When atomic I adsorbed on Ni/Si-terminated NiSi(111) precovered with 1.9 (Cp) per nm² (1.54 nm² cell) is calculated with RPBE//rev-vdW-DF2 (remark: the same calculation in rev-vdW-DF2 missed its lab check on clean surfaces), the ΔE_ads (negative for stable adsorption) is -2.41 eV. When Nb_S defect in a free-standing 2H-WS₂ monolayer is calculated with HSE06 (remark: such sites, shapes and spins missed their lab check), the M_tot (spin only, q = +1) is 0.0 μ_B, the shortest Nb–W interatomic distance at charge +1 is 2.57 Å, the Bader charge of the Nb atom in charge state +1 is 1.00 e, the M_tot (spin only, q = 0) is 1 μ_B, the shortest Nb–W interatomic distance at charge 0 is 2.64 Å and the Bader charge of the Nb atom in charge state 0 is 0.92 e. When monoclinic (P21/c) ZrO2 with Ce on 12.5% of the cation sites (clamped to the polar phase's (111) plane at +2% biaxial strain, in its own lowest orientation, one quasi-random Zr28Ce4O64 cell) is calculated with r2SCAN+rVV10, the ρ is 6.150 g/cm³ and the effective polar vibrational mode frequency is 319 cm^-1. When H atom loss from gaseous SiHFI₂ to form SiFI₂ is calculated with ωB97M-V//ωB97X-D3(BJ) (remark: not checked against measurements), the bond dissociation energy (BDE) at 0 K is 3.74 eV. We ran r2SCAN on a Ga atom (bonded to 4 O; 2.60 Å from the defect) at an O vacancy (charge +2; the missing O was bonded to 2 In and 1 Ga; nearest metals In at 2.0 Å, In at 2.4 Å, Ga at 2.6 Å, Ga at 3.0 Å and Ga at 3.4 Å) in amorphous multicomponent oxide with In, Ga and Zn cations in a mole ratio of 3:2:1 (remark: not checked against measurements; a learned potential made the glass; without the cell's charged background, about 0.2 eV higher per unit of positive charge; with the core hole its sign may differ) and found that its initial-state chemical shift of the Ga 1s binding energy from its mean in the defect-free film is 0.14 eV and its initial-state Ga 1s core-level binding energy shift relative to the same atom in the defect-free structure is 0.24 eV. When an ordered monolayer of the carboxylic acid C13H10O2 (R-COOH → RCOO* + ½ H2, R = biphenyl-4-yl) on bare Mo(110) substrate is calculated with optB88-vdW on rev-vdW-DF2 geometries (remark: not checked against measurements; a small difference, which magnifies errors; at one density or more, a carboxylate has bent over, and binds through its carbon too), the reaction energy ΔEr per molecule inserted into the monolayer (from 3.58 to 4.09 molecules/nm², negative if downhill) is -3.3 eV and the reaction energy ΔEr per molecule inserted into the monolayer (from 4.09 to 4.77 molecules/nm², negative if downhill) is -3.1 eV. We ran scalar-relativistic r2SCAN on an isolated Co⁰–Xe⁰ atom pair (lowest electronic state found, spin-unrestricted) and found that its S² expectation value at an internuclear distance of 0.7 Å is 0.76, its S² expectation value at an internuclear distance of 0.8 Å is 0.75, its S² expectation value at an internuclear distance of 0.9 Å is 0.75, its S² expectation value at an internuclear distance of 1 Å is 0.75, its S² expectation value at an internuclear distance of 1.1 Å is 0.75 and its S² expectation value at an internuclear distance of 1.2 Å is 0.75. We ran r2SCAN+rVV10 on an m-ZrO₂ (011) slab in vacuum (P21/c, 8 cation layers) (with 3 HF taken up on each face per 38 Å² cell) (remark: not checked against measurements) and found that its layer-averaged cation Bader charge (cation layer 1 from the surface, mean of top and bottom) is 2.74 e, its layer-averaged cation Bader charge (cation layer 2 from the surface, mean of top and bottom) is 2.68 e, its layer-averaged cation Bader charge (cation layer 3 from the surface, mean of top and bottom) is 2.67 e and its layer-averaged cation Bader charge (cation layer 4 from the surface, mean of top and bottom) is 2.67 e. We ran DD-PBE0 on HSE06 geometries on a substitutional Au atom (Au_Si) in Si (silicon) (charge 0, spin 1/2, about C1 symmetry, nucleus: Au with 4 Si at 2.38 to 2.44 Å, part of the defect, 2.44 Å from the atom with the most spin) (remark: not the lowest state that a search found; the ground state is unsure) and found that its spin density integrated over the atom's Voronoi cell is 0.160 electrons. When a C atom (in a molecule with no bond to the surface; bonded to 3 H and O) of intact adsorbed SiMe3(OMe) on am-SiO₂ with a surface OH concentration of 4.1 per nm² (coverage 0.69 per nm²) is calculated with HSE06 ΔSCF on r2SCAN+rVV10 geometries (remark: its lab check passed, but had no case like this; one small patch, and a learned potential made the glass; the surface is metastable, as it has a lower form), the C 1s core-electron binding energy (CEBE) from the adsorbate-free substrate's vacuum level on a scale anchored to one measured line is 291.75 eV. We ran rev-vdW-DF2 on the band of the bend of OH bonded to three Zn (the higher in wavenumber of 2 such; one mode per cell) at the reacting site after the step O-H* + MoO2Cl2 → O-MoO2Cl* + HCl on hydroxylated wurtzite ZnO(0001), with 5.6 bridging OH per nm² (1.1 nm² cell) (remark: such values missed their lab check in r2SCAN+rVV10; the slab has an unscreened polarization field; the product may have lower forms) and found that its harmonic vibrational wavenumber ν̃ is 694 cm^-1. When the gas-phase dissociative electron attachment e⁻ + TeH(NMe2) → Te(NMe2) + H⁻ is calculated with B2GP-PLYP-D3(BJ)//ωB97X-D3(BJ) (remark: not checked against measurements), the 0 K thermochemical limit for the reaction is 1.90 eV. We ran a collision-limit estimate on PBE0-D3(BJ) with Lindemann falloff on the gas-phase reaction RhCl(PF3)2 → RhCl(PF3) + PF3 (remark: not checked against measurements; spin-orbit coupling is treated only roughly; a ground state's spin is unsure; the products need a change of spin) and found that its lg(k_upper / s⁻¹) at 300 °C, 100 Pa of N₂ is 1.2. We ran scalar-relativistic CCSD(T) on an isolated Na⁰–Rb⁰ atom pair (lowest electronic state found, head-on collision, by centre-of-mass energy) (remark: not checked against measurements) and found that its distance of closest approach at 1 eV is 2.268 Å, its distance of closest approach at 3 eV is 1.950 Å, its distance of closest approach at 10 eV is 1.600 Å, its distance of closest approach at 30 eV is 1.287 Å, its distance of closest approach at 100 eV is 0.942 Å and its distance of closest approach at 300 eV is 0.698 Å. We ran PBEsol on antipolar orthorhombic (Pbca) Hf0.5Zr0.5O2 with Yb on 18.8% of the cation sites and compensating vacancies on 4.69% of the O sites (stress-free, one quasi-random Hf13Zr13Yb6O61 cell) (remark: not checked against measurements; the polar phase is strongly distorted; a more distorted form of the stress-free antipolar phase is lower) and found that its energy referenced to the polar Pca21 structure is -3.4 meV per formula unit. We ran rev-vdW-DF2//r2SCAN+rVV10 on the reaction [C5H9O2]* + Ru(EtCp)2 → EtCp* + [C5H9O2]Ru(EtCp) (Ru(EtCp)2 = bis(ethylcyclopentadienyl)ruthenium) at a full inhibitor layer of pivalic acid (bound by tBuCOOH + NH2* → C5H9O2* + NH3; 3.4 per nm²) on non-crystalline Si₃N₄ with 4.3 surface NH₂ and 4.3 surface NH per square nanometer (1.16 nm² cell) (remark: not checked against measurements; from a constrained structure, not a true saddle; its edge-sharing tetrahedra may be unusually reactive; one patch of a glass that a learned potential made; other bonds change too; the slab has a lower form) and found that its ETS relative to the separated reactants is 8.62 eV and its surface reaction barrier starting from the adsorbed state is 9.19 eV.